Simulation summary

formula	symmetry	system	theory	remark	result
Nb-In compound Nb2In	I4/mmm	-	r2SCAN-L	-	electronic density of states near the Fermi level (within about 0.2 eV) 0.845 states/eV per atom; Fermi-surface average of vF 3.363 10⁵ m/s
Al5N2As3	R3m	-	LAK	-	electronic density of states near the Fermi level (within about 0.2 eV) 0.041 states/eV per atom
Mo-Ir compound Mo7Ir	Pm-3	-	optB88-vdW	doubtful	electronic density of states near the Fermi level (within about 0.2 eV) 0.750 states/eV per atom
molybdenum chromium nitride MoCrN	P4/nmm	-	r²SCAN	-	electronic density of states near the Fermi level (within about 0.2 eV) 0.445 states/eV per atom
Ti-Nb-Al compound TiNbAl	P63/mmc	-	WC	-	electronic density of states near the Fermi level (within about 0.2 eV) 0.465 states/eV per atom
Pt5Cu	P-62m	-	SCAN+rVV10	-	electronic density of states near the Fermi level (within about 0.2 eV) 1.458 states/eV per atom
iridium boride IrB	Cmcm	-	r2SCAN+rVV10+SOC	-	electronic density of states near the Fermi level (within about 0.2 eV) 0.187 states/eV per atom; Fermi-surface average of vF 5.980 10⁵ m/s
fluorite-type PtAl2	Fm-3m	-2.4% uniaxial strain along [001]	HSE12s	-	electronic density of states near the Fermi level (within about 0.2 eV) 0.337 states/eV per atom; Fermi-surface average of vF 11.59 10⁵ m/s; strain energy 4.749 meV/atom; uniaxial stress (tension positive) -3.475 GPa
Pt-Ag-Cu compound PtAg2Cu	Cmmm	-	r²SCAN	-	electronic density of states near the Fermi level (within about 0.2 eV) 0.305 states/eV per atom; Fermi-surface average of vF 8.695 10⁵ m/s; intraband plasma frequency ωp (isotropic average) 6.614 eV; ρ0λ averaged over transport directions 10.75 10⁻¹⁶ Ω m²
zirconium telluride ZrTe2	R-3m	-	rVV10	-	electronic density of states near the Fermi level (within about 0.2 eV) 0.345 states/eV per atom
Cd-Cu compound Cd5Cu	Pmmm	-	SG4	-	electronic density of states near the Fermi level (within about 0.2 eV) 0.286 states/eV per atom
Ca-Zr-Pt compound CaZrPt2	P4/mmm	-	r2SCAN+rVV10	doubtful	electronic density of states near the Fermi level (within about 0.2 eV) 0.538 states/eV per atom; Fermi-surface average of vF 5.471 10⁵ m/s
V-Pd compound VPd	Pmma	-	GGA-PBEsol	-	electronic density of states near the Fermi level (within about 0.2 eV) 1.220 states/eV per atom; Fermi-surface average of vF 2.742 10⁵ m/s
PtIr2Cu3	P-6m2	-	HSE03	-	electronic density of states near the Fermi level (within about 0.2 eV) 0.668 states/eV per atom
barium silver oxide Ba2AgO3	Immm	-	r²SCAN	-	electronic density of states near the Fermi level (within about 0.2 eV) 0.106 states/eV per atom
manganese rhodium fluoride MnRhF6	R-3	-	r²SCAN	not the ground state	electronic density of states near the Fermi level (within about 0.2 eV) 0.677 states/eV per atom; spin polarization ratio near the Fermi energy 100 %; maximum spin magnetic moment on a single atom 3.593 μB